First-principles data

Ni_Nb in ζ-niobia was studied in DFT-HSE06, where its distance between Ni and its nearest neighbor O in the -3 charge state equals 1.97 Å and its Δr(Ni) from the lattice site, q = -3 equals 0.16 Å.